## melt-quenched amorphous Al0.34B0.34Si0.32O0.992N0.446
r2SCAN+rVV10 results
remark: a learned potential made the glass
density ρ: 2.632 g/cm³
elastic modulus: 125 GPa
avg. CN of cations: 3.75
average distance between bonded atoms: 1.663 Å
formation energy: -2.27 eV per atom

## melt-quenched amorphous Ge13Sb28Se59
r2SCAN+rVV10 results
remark: a learned potential made the glass
density ρ: 4.922 g/cm³
elastic modulus: 19.1 GPa
average coordination number: 2.59
average distance between bonded atoms: 2.557 Å
formation energy: -0.182 eV per atom

## amorphous Hf73Sr27 oxide
r2SCAN results
remark: a learned potential made the glass
DC dielectric constant: 16.8

## melt-quenched amorphous 78ZnO·22Ga2O3
r2SCAN results
remark: a learned potential made the glass
DC dielectric constant: 12.3

## melt-quenched amorphous Si0.5Ca0.32Y0.18O1.079N0.341
r2SCAN results
remark: a learned potential made the glass
DC dielectric constant: 11.9

## amorphous Ta60Zr32Ba8 oxide
r2SCAN with HSE06's shift results
remark: a learned potential made the glass
computed optical band gap (Tauc): 4.74 eV
n(633 nm): 2.116

## a-Co43Ta19Fe17B21
r2SCAN results
remark: a learned potential made the glass
density ρ: 10.65 g/cm³
average coordination number: 12.0
average distance between bonded atoms: 2.511 Å
formation energy: -0.0574 eV per atom

## melt-quenched amorphous Ge48Te36Se16
r2SCAN results
remark: a learned potential made the glass
DC dielectric constant: 30.0

## amorphous In46Sn24Zn20Ga10 oxide
r2SCAN with HSE06's shift results
remark: a learned potential made the glass
n(633 nm): 2.080

## melt-quenched amorphous 52.6MgO·42.1SiO2·5.3Al2O3
a learned potential results
density ρ: 2.678 g/cm³
atomic density (N): 80.17 atoms/nm³
cation coordination number (average): 4.432

## amorphous Ga30In10Te60
r2SCAN results
remark: a learned potential made the glass
DC dielectric constant: 16.7

## amorphous Si78P12La10 oxide
r2SCAN+rVV10 results
remark: a learned potential made the glass
density ρ: 2.671 g/cm³
elastic modulus: 61.9 GPa
avg. CN of cations: 4.21
average distance between bonded atoms: 1.730 Å
formation energy: -2.96 eV per atom